First-principles data

compound & system & method & remark & in-plane surface stress τ in the direction of the 5.01 Å cell vector (positive in tension) [N/m] & surface stress σ$_s$ perpendicular to the 5.01 Å cell vector (negative if compressive) [N/m] & shear surface stress abs(f$_{12}$) (axis 1 along the 5.01 Å lattice vector) [N/m] \\
\hline
free-standing (100) slab of polar orthorhombic (Pca21) HfO$_2$ with 5 cation layers & polar axis c, bare & r2SCAN+rVV10 & not checked against measurements & 1.23 & 1.06 & 0.02 \\